Compound & Symmetry & Case & Theory & Remark & Result \\
\hline
LaIrAl2 & Cmcm & - & r2SCAN meta-GGA & - & cell length a 4.234 Å; lattice constant b 10.82 Å; lattice parameter c 7.303 Å; mass density 7.647 g/cm^3; avg. NN distance r$_{NN}$ 2.650 Å; separation of the closest pair of atoms 2.561 Å \\
tetragonal intermetallic PdNiCu & I4mm & - & MACE-MPA-0 (machine-learned potential) & - & lowest zone-center optical phonon frequency (negative if imaginary) 133.2 cm^-1 \\
tetragonal intermetallic LaCuZnGa$_{2}$ & I-4m2 & - & r²SCAN+SOC & - & density of states N(E) averaged over approximately E$_{F}$ ± 0.4 eV 0.401 states/eV per atom \\
monoclinic zirconium tritelluride (ZrTe$_{3}$) & P2$_{1}$/m & Br$_{\mathrm{Te}}$ center (site 3 of 3), 1 in every 24 substituted & rMS-RPBEl & doubtful: it includes the strain energy of another functional's geometry & ΔE$_{sub}$ -0.34 eV \\
trigonal BaLa$_{2}$Se$_{3}$ (barium lanthanum selenide) & P-3m1 & - & HSE06 hybrid DFT & - & computed band gap 0.00 eV \\
tetragonal Ba$_{2}$AuSb (barium gold antimonide) & P4/mmm & La$_{\mathrm{Ba}}$ center, 1 in every 16 substituted & PET-OMAD-S (machine-learned potential) & - & ΔE$_{sub}$ -0.44 eV \\
tetragonal Cs$_{2}$NiCl$_{5}$ (cesium nickel chloride) & I4mm & - & SOGGA & - & bulk modulus K 11 GPa \\
(010)-oriented monoclinic Ba$_{2}$CN$_{2}$Br$_{2}$ surface & C2/m & 11.5-Å-thick slab & r²SCAN+SOC & - & electron affinity χ 1.19 eV \\
monoclinic Sn$_{4}$Si$_{3}$Ge$_{5}$ & Cm & - & BEEF-vdW & doubtful: it includes the strain energy of another functional's geometry & formation energy from the elements 0.13 eV per atom \\
hexagonal intermetallic Mg$_{14}$NbCu & P-6m2 & H$_{\mathrm{i}}$ (q = 0) center, supercell size: 48 atoms, reference: pure elements & PET-OMat-S (machine-learned potential) & - & formation enthalpy -0.39 eV \\
tetragonal tristrontium aluminate (Sr$_{3}$Al$_{2}$O$_{6}$) & I4/mmm & - & rigid-ion Morse (force field) & without LO-TO splitting & maximum zone-center phonon frequency (no LO-TO splitting) 746 cm^-1 \\
tetragonal Na$_{2}$H$_{4}$AlO$_{4}$Cl & P4/nmm & F$_{\mathrm{O}}$ center, 1 in every 16 substituted & GGA-PBEsol & - & cell length a 7.659 Å; lattice parameter c 4.997 Å; mean distance between the dopant and the closest atom 1.277 Å; ΔV$_{atom}$/V$_{atom}$ 3.721 % \\
orthorhombic intermetallic Sr$_{2}$Au$_{3}$Ga & Pmm2 & Al$_{\mathrm{Ga}}$ center, 1 in every 4 substituted & r²SCAN+SOC & doubtful: it includes the strain energy of another functional's geometry & ΔE$_{sub}$ 0.11 eV \\
tetragonal SrPd$_{4}$Si$_{2}$ (strontium palladium silicide) & P4$_{2}$/mnm & (001) surface, 9.4-Å-thick slab & r2SCAN meta-GGA & - & work function 3.66 eV \\
MnAu4Ag & P4/mmm & (110) surface, 9.5 Å film & r2SCAN meta-GGA & not the ground state & avg. NN distance r$_{NN}$ 2.813 Å; separation of the film's two opposite outermost atomic planes 7.397 Å; separation of the closest pair of atoms 2.783 Å \\
monoclinic zinc tungstate & - & Se$_{\mathrm{Zn}}$ center, 1 in every 4 substituted & HSE06 hybrid DFT & - & cell length a 4.851 Å; lattice constant b 6.373 Å; lattice parameter c 4.899 Å; average distance from the impurity site to the 6 nearest atoms 2.439 Å; ΔV$_{atom}$/V$_{atom}$ 12.46 % \\
hexagonal Ta$_{2}$NbVN$_{4}$ (tantalum niobium vanadium nitride) & P-6m2 & C$_{\mathrm{N}}$ center (next to 3 Ta and 3 V), 1 in every 16 substituted & WC & doubtful: it includes the strain energy of another functional's geometry & ΔE$_{sub}$ 2.26 eV \\
orthorhombic intermetallic CaMg$_{5}$Ga$_{2}$ & Immm & Ge$_{\mathrm{Ga}}$ center, 1 in every 6 substituted & DFT-LDA & doubtful: it includes the strain energy of another functional's geometry & ΔE$_{sub}$ -0.36 eV \\
rhombohedral InAl$_{2}$P$_{3}$ (indium aluminum phosphide) & R3 & Ge$_{\mathrm{Al}}$ center (site 1 of 2), 1 in every 16 substituted & HSE06 hybrid DFT & - & cell length a 6.852 Å; lattice parameter c 19.64 Å; average distance from the impurity site to the 4 nearest atoms 2.428 Å; ΔV$_{atom}$/V$_{atom}$ 0.363 % \\
cubic Tl$_{3}$TaS$_{4}$ (thallium tantalum sulfide) & I-43m & Ti$_{\mathrm{Ta}}$ center, 1 in every 4 substituted & HSE06 hybrid DFT & doubtful: it includes the strain energy of another functional's geometry & ΔE$_{sub}$ 1.41 eV \\
rhombohedral TiLi$_{2}$TeO$_{6}$ & R3 & - & r2SCAN meta-GGA & - & cell length a 5.048 Å; lattice parameter c 13.39 Å \\
orthorhombic intermetallic Y$_{2}$AgCu$_{4}$Ga$_{3}$ & C222 & - & DFT-LDA & - & density of states N(E) averaged over approximately E$_{F}$ ± 0.4 eV 0.541 states/eV per atom \\
tetragonal intermetallic Ta$_{4}$Ir$_{5}$ & I4/mmm & - & r²SCAN+SOC & doubtful: it includes the strain energy of another functional's geometry & formation energy from the elements -0.64 eV per atom \\
monoclinic CuNiV$_{2}$O$_{7}$ (copper nickel vanadium oxide) & Cc & - & HSEsol & - & electron band mass 3.23 m0 \\